Calculated properties

At the r²SCAN on r²SCAN+rVV10 geometries level, intact adsorbed SiH3(NiPr2) on bare Mo(110) (coverage 0.89 per nm²) (remark: at best metastable, as a reacted form is lower) shows a work function after adsorption of 3.52 eV. At the r²SCAN on r²SCAN+rVV10 geometries level, reacted H2 (split into 2 × H (on Co and Si)) on pristine CoSi2(111) terminated by a complete Si–Co–Si triple layer (coverage 0.91 × 10¹⁴ cm⁻²) (remark: other products may be lower) shows a work function after adsorption of 5.15 eV. According to r²SCAN on r²SCAN+rVV10 geometries, intact adsorbed Si2H6 on clean NiSi(010) (Pnma setting, b the shortest axis) (coverage 0.89 × 10¹⁴ cm⁻²) (remark: the thin slab distorts; the surface is metastable, as it has a lower form; at best metastable, as a reacted form is lower) has a work function after adsorption of 4.62 eV. At the r²SCAN on r²SCAN+rVV10 geometries level, intact adsorbed (2,4-dimethylpentadienyl)(ethylcyclopentadienyl)ruthenium on bare Ru(0001) (coverage 0.99 per nm²) (remark: partly dissociated, with a bond stretched by over 18%) shows a work function after adsorption of 3.26 eV.